Calculated properties

Within LDA, AgSO3 (space group P21/m) is found to have a me* of 0.91 m₀.
La2CN2O2 (space group P-3m1) was studied in r2SCAN (remark: doubtful), where its me* equals 1.40 m₀.
Sn2Ge2SeTe3 (space group R3m) was studied in rVV10, where its me* equals 0.25 m₀.
Within LDA, Mg3CdS2Te2 (space group Pm) is found to have a me* of 0.18 m₀.
Ca3S2Se (space group P-3m1) was studied in PBEsol, where its me* equals 0.39 m₀.
Within r2SCAN+D3(BJ), Sb2O2Se (space group P21/m) is found to have a me* of 0.70 m₀.
Within PBEsol, Ba3SrO8 (space group Immm) is found to have a me* of 0.60 m₀.
Zn2SiO4 (space group I-42m) was studied in r2SCAN+D3(BJ)-ATM, where its me* equals 0.37 m₀.
Mg6Se5O (space group P31m) was studied in PBEsol, where its me* equals 0.20 m₀.
Within rVV10, Pt2HfSe6 (space group R-3) is found to have a me* of 0.39 m₀.
Al2In3P2As3 (space group R3m) was studied in LDA (remark: doubtful: the gap is so narrow that the bands may be inverted), where its me* equals 0.04 m₀.
Cd5HgTe6 (space group P3m1) was studied in r2SCAN+D4, where its me* equals 0.07 m₀.
Rh2SbAsSe2 (space group P21) was studied in TM, where its me* equals 0.44 m₀.
GaAl4PSb4 (space group R3m) was studied in WC (remark: doubtful: the gap is so narrow that the bands may be inverted), where its me* equals 0.09 m₀.
RbCsAu4P2 (space group I-4m2) was studied in r2SCAN (remark: doubtful), where its me* equals 0.23 m₀.
HfZr2Pb3O9 (space group P3m1) was studied in PBEsol, where its me* equals 0.35 m₀.
Cd2ZnMg2O5 (space group Imm2) was studied in MS-PBEl, where its me* equals 0.22 m₀.
Within LDA, SnCs2Cl3I (space group I4mm) is found to have a me* of 0.26 m₀.
SiSbTe3 (space group R-3) was studied in rVV10 (remark: doubtful: the gap is so narrow that the bands may be inverted), where its me* equals 0.09 m₀.
Within r2SCAN, CdScKF6 (space group P312) is found to have a me* of 0.71 m₀.
SnRb2Cl2I4 (space group C2/m) was studied in PBEsol, where its me* equals 0.37 m₀.
Within mBEEF, GePb2Si2C4Sn (space group P1) is found to have a me* of 0.10 m₀.
Mg3CaSb2N6 (space group P1) was studied in optB86b-vdW, where its me* equals 0.22 m₀.
Within MS1, CsYIn2Cl6 (space group R3) is found to have a me* of 1.35 m₀.